Simulation summary

OsK4O4 [I4/m, no. 87] by r2SCAN → largest spin moment within a sphere 0.81 μB
TaNbVMo [F-43m] by r2SCAN → largest spin moment within a sphere 1.47 μB
MgFeAlO4 [P4122] by r2SCAN+U → largest spin moment within a sphere 4.02 μB, best other order less best altermagnet -8.0 meV per magnetic atom
Cr3GeC [Cmcm] by r2SCAN → largest spin moment within a sphere 1.99 μB